DFT results

PBEsol on r²SCAN geometries gives an O vacancy (1.9 Å into the monoclinic HfO2(001) from the electrode's outer plane; nearest its centre are N at 0.8 Å, Hf at 1.5 Å and Ta at 2.1 Å) in a stack of monoclinic HfO2(001) slab confined between the (001) faces of two TaN electrodes (remark: atoms' shifts narrowly missed their lab check; one small model of the interface; the stack has a lower, rebuilt form; atoms move off their sites) an initial-state Ta 4f binding-energy shift caused by the defect (one atom 3.2 Å from the defect's centre) of -0.05 eV, an initial-state N 1s binding-energy shift caused by the defect (one atom 3.3 Å from the defect's centre) of -0.42 eV, an initial-state O 1s binding-energy shift caused by the defect (one atom 3.4 Å from the defect's centre) of -0.14 eV, an initial-state Hf 4f binding-energy shift caused by the defect (one atom 3.7 Å from the defect's centre) of -0.08 eV and an initial-state O 1s binding-energy shift caused by the defect (one atom 3.7 Å from the defect's centre) of 0.03 eV.